Simulation summary

r²SCAN run on Fe4CoPd6Pt7 (space group Amm2) finished: net magnetic moment = 1.15 μB/atom
r²SCAN run on Ru-Cu-Zn compound RuCuZn₂ (space group #225) finished: net magnetic moment = 0.00 μB/atom
r²SCAN run on CaFe₄C₃ (calcium iron carbide) (space group #123) finished: net magnetic moment = 0.00 μB/atom
r²SCAN run on CaAl2HfO6 (space group Pbcn) finished: net magnetic moment = 0.00 μB/atom
r²SCAN run on Hf₂TaC₃ (hafnium tantalum carbide) (space group #194) finished: net magnetic moment = 0.00 μB/atom
r²SCAN run on CrSi₃ (chromium silicide) (space group #11) finished: net magnetic moment = 0.00 μB/atom
r²SCAN run on Hf₅Ti₂B₂ (hafnium titanium boride) (space group #36) finished: net magnetic moment = 0.00 μB/atom
r2SCAN+rVV10 run on CoFPZn (space group #14) (remark: the magnetic order is undecided) finished: net magnetic moment = 0.04 μB/atom